Computed values

[HSE] V_O–H complex near the Si(001)/SiO2 interface, 1.1 Å into the amorphous SiO2 from interface 1 (remark: one site in one model; one charge is only metastable; the passivant doesn't stay bonded at the defect; this method missed its lab check): thermodynamic transition level ε(+3/+1) relative to the Si valence band maximum = -1.34 eV